Simulation summary

Formula	Symmetry	Functional	Average imaginary part of the interband relative permittivity (800–2500 nm)
tantalum platinum telluride (TaPtTe$_5$)	Cmcm, orthorhombic	r2SCAN+rVV10	22
ruthenium copper phosphide (RuCuP)	Pmn2$_1$, orthorhombic	r2SCAN	36
Sr2Al7Ge	P4mm	r2SCAN	23
La$_2$IrCu intermetallic	Amm2, orthorhombic	r2SCAN	23
indium zirconium telluride (InZrTe)	P4/nmm, tetragonal	r2SCAN	16
lithium lanthanum rhodium arsenide (LiLa$_2$Rh$_4$As$_3$)	P$\bar{4}$m2, tetragonal	r2SCAN	31
calcium lanthanum platinum germanide (CaLaPtGe$_2$)	C2/m, monoclinic	r2SCAN	21
NdPtSn	Pnma	r2SCAN	25
CaY2ScAs4	P2/m	r2SCAN	14
Hf$_4$RuCu intermetallic	P4/mmm, tetragonal	r2SCAN	32
Ti$_5$Rh$_4$Ir intermetallic	P4/mmm, tetragonal	r2SCAN	32
BiY$_6$As$_3$S$_2$	C2/m, monoclinic	r2SCAN	2.9
PdGaAl4	I41/amd	r2SCAN	19
lanthanum magnesium palladium phosphide (LaMgPd$_2$P$_2$)	P$\bar{3}$m1, trigonal	r2SCAN	21
La$_4$Ir$_3$Ga intermetallic	Pmm2, orthorhombic	r2SCAN	38
molybdenum nitride (Mo$_4$N$_3$)	Imm2, orthorhombic	r2SCAN	41